Compound & Theory & Remark & log10 of the rate constant for desorption in s⁻¹ at 200 °C & log10 of the rate constant for desorption in s⁻¹ at 300 °C & log10 of the rate constant for desorption in s⁻¹ at 400 °C \\
\hline
CH3N(CH3)CH2CHNCH3 adsorbed on Al-terminated NiAl(100) & detailed balance with unit sticking on RPBE//rev-vdW-DF2 & the same calculation in rev-vdW-DF2 missed its lab check on binding energies & 2.4 & 5.6 & 7.7 \\
AlF$_{2}$I on the Al-terminated (110) surface of D0₂₃ ZrAl$_{3}$ & detailed balance with unit sticking on optB88-vdW//rev-vdW-DF2 & the same calculation in rev-vdW-DF2 missed its lab check on binding energies & -7.6 & -3.2 & -0.2 \\